(001)-oriented FeSbTe surface [P2_1/c], 17.6 Å film / GGA-PBEsol / net magnetic moment μ: 0.1 Bohr magnetons per atom
Rb6HgS4 [P63mc], Br substituting for S (8-fold site), 1 in 16 / r2SCAN+rVV10 (remark: doubtful: the moment doesn't fit the electron count, so bands are partly filled on this k-mesh) / net spin magnetic moment per cell: 0.556 Bohr magnetons / largest single-site spin moment (m_max): 0.016 Bohr magnetons
Cu2RuNi2Ir [C2/m] / GGA-PBEsol / density: 12.48 g/cm3 / ⟨d_NN⟩: 2.524 angstrom / lattice parameter along the a axis: 8.851 angstrom / unit-cell parameter b: 5.134 angstrom / unit-cell parameter c: 6.298 angstrom / lattice angle β of the conventional cell: 91.04 °
Co7AlSi8 [P1], close pair / GFN1-xTB (tight binding) (remark: doubtful: it includes the strain energy of another functional's geometry) / pair association energy (negative favors association): 0.496 eV
RuLaMg [P31m], H_i^{0}, 27-atom cell, from the pure elements / BEEF-vdW (remark: doubtful: it includes the strain energy of another functional's geometry) / defect formation enthalpy ΔH_f: -0.2 eV
BiSn6Ni [C2/m] / GGA-PBEsol / lowest q = 0 optical phonon frequency ν_opt (minus sign if imaginary): 12.39 cm⁻¹
Zn2GaNO2 [Cmc21] / r2SCAN+D4 / heat of formation: -1.3 eV per atom
SnGaAl4La3O14 [C2] / HSE / enthalpy of mixing ΔH_mix from the P321 end members La3Ga5SnO14 and La3Al5SnO14: -0.721 meV atom⁻¹
(110)-oriented Ge3Si surface [I-42d], 7.9 Å film, hydrogen-capped / GGA-PBEsol / electron affinity χ: 3.3 eV
(110)-oriented Au5YLa4 surface [P4/mmm], 10.4 Å film / GGA-PBEsol / surface energy γ: 0.8 J/m²
Cs2PtF4Cl2 [I4/mmm], (100) surface, 7.0 Å film / GGA-PBEsol / electron affinity χ: 4.5 eV
BiSb3SeTe5 [Cm], ultrathin sheet, 1 layer / PET-OMAD-S+D3(BJ) (machine-learned potential) / energy of cleavage: 0.8 J/m²
Ga4Se3S [C2/m], V_Se^{0} (site 2 of 3), 32-atom cell, from the pure elements / PET-OMat-S (machine-learned potential) (remark: doubtful: it includes the strain energy of another functional's geometry) / defect formation enthalpy ΔH_f: 2.5 eV
Fe5Ge [P-3m1] / r²SCAN / density of states within about 0.4 eV of the Fermi energy: 0.541 states/eV per atom / spin polarization around the Fermi energy: -36.71 % / largest single-site spin moment (m_max): 2.808 Bohr magnetons
PbGeI4 [C2/m] / HISS+SOC / calculated direct gap E_g,dir: 2.432 eV
MgNbOsGa [F-43m], (110) surface, 19.9 Å film / HSE / calculated band gap E_g: 0.0 eV
trititanium aluminide (Ti3Al) [I4/mmm] / rev-vdW-DF2 / density of states within about 0.4 eV of the Fermi energy: 1.103 states/eV per atom
Zr2Hf4CN5 [C2/m], V_Hf^{0}, 36-atom cell / HSE / density of states within about 0.4 eV of the Fermi energy: 0.175 states/eV per atom
PtCuSb [Cmce] / optPBE-vdW / calculated band gap E_g: 0.0 eV
SnVS2Se2 [Pm] / rVV10 / lattice parameter along the a axis: 6.579 angstrom / unit-cell parameter b: 3.587 angstrom / unit-cell parameter c: 11.69 angstrom / lattice angle β of the conventional cell: 91.52 °
Sc8PdCu2 [C2/m] / HSE (remark: doubtful: it includes the strain energy of another functional's geometry) / heat of formation: -0.3 eV per atom
LaMg3Ca2 [P4/mmm] / r²SCAN / cell volume per atom: 31 Å³/atom
cobalt phosphoselenide (CoPSe) [P2_1/c], Si_P, 1 in 8 / LDA (remark: doubtful: it includes the strain energy of another functional's geometry) / ΔE_sub: 0.6 eV
TaSn2SSe5 [P3m1], neutral S-on-Se antisite (site 5 of 5), 36-atom cell, from the pure elements / PET-OMAD-S (machine-learned potential) (remark: doubtful: it includes the strain energy of another functional's geometry) / defect formation enthalpy ΔH_f: -0.3 eV
InFe7N2 [Fm-3m], C_N, 1 in 8 / r²SCAN / ΔE_sub: 0.7 eV
(11-20)-oriented Co2RuMo3Si3 surface [P3m1], 7.9 Å film / r2SCAN+rVV10 / work function Φ: 4.5 eV
AuYSi [P6_3/mmc], Sn_Si, 1 in 8 / LDA / density of states within about 0.4 eV of the Fermi energy: 0.482 states/eV per atom
(100)-oriented CrCuSrAs2 surface [I-4m2], 6.0 Å film / WC / work function Φ: 3.3 eV
AgRh3Pt5 [Fmm2] / MS-B86bl / density of states within about 0.4 eV of the Fermi energy: 1.540 states/eV per atom
Sn2GeTeSe3 [Cm] / PET-OMAD-S (machine-learned potential) / bulk modulus B_0: 44 GPa
Hg5CdTe6 [P3m1], V_Hg^{0} (site 4 of 5), 36-atom cell, from the pure elements / GGA-PBEsol (remark: doubtful) / defect formation enthalpy ΔH_f: 1.5 eV
Cd4S3Se [Pmmm] / r²SCAN / heat of formation: -0.7 eV per atom